Formula & Case & Method & Remark & Excess stress per surface in the direction of the 7.17 Å cell edge (positive values tensile) [N/m] & Half the slab's total excess 2D stress perpendicular to the 7.17 Å lattice vector (tensile positive) [N/m] & Absolute off-diagonal in-plane component of the excess stress tensor per face, with one axis along the 7.17 Å cell edge [N/m] \\
\hline
Pca2_1 ZrO$_{2}$ (111) slab in vacuum (10 cation layers) & polar c axis, bare surfaces & r2SCAN+rVV10 & not checked against measurements; includes the effect of the field from its faces' net charge & 1.65 & 2.28 & 0.54 \\